Calculated properties

TiPt$_{4}$Se$_{8}$Te$_{2}$ [#156], neutral vacancy on the Pt sublattice ($\mathrm{V_{Pt}}$) (site 1 of 4), supercell of 45 atoms by r2SCAN+D3(BJ) → electronic density of states near the Fermi level (within about 0.4 eV) 0.413 states/eV per atom, spin polarisation in the vicinity of the Fermi level 3.55 %, total magnetization of the cell 0.136 Bohr magnetons, maximum local spin moment 0.053 Bohr magnetons
Hf6CN [P-31c] by r2SCAN+rVV10 → electronic density of states near the Fermi level (within about 0.4 eV) 0.662 states/eV per atom
Sn$_{4}$S$_{5}$SeTe$_{2}$ [#6], P substituting for S ($\mathrm{P_{S}}$) (site 3 of 5), 1 out of 10 by HSE06+D3(BJ) → electronic density of states near the Fermi level (within about 0.4 eV) 0.130 states/eV per atom
Ba$_{2}$GaAl$_{4}$Si$_{3}$ [#115] by TASK (remark: doubtful) → electronic density of states near the Fermi level (within about 0.4 eV) 0.259 states/eV per atom
LaPd$_{2}$O$_{4}$ [#88] by HSE06 hybrid DFT → electronic density of states near the Fermi level (within about 0.4 eV) 0.244 states/eV per atom
MgRh$_{2}$Al [#225] by HSE06 hybrid DFT → electronic density of states near the Fermi level (within about 0.4 eV) 0.235 states/eV per atom
A15 Mo3Al [Pm-3n], Nb substituting for Al, 25% Nb by DFT-LDA (remark: doubtful: differences from other cells or methods may come from unequal k-meshes, smearings or other settings) → electronic density of states near the Fermi level (within about 0.4 eV) 0.551 states/eV per atom
HfZr$_{5}$N$_{3}$ [#65], neutral vacancy on the Hf sublattice ($\mathrm{V_{Hf}}$), supercell of 36 atoms by HSE06 hybrid DFT → electronic density of states near the Fermi level (within about 0.4 eV) 0.428 states/eV per atom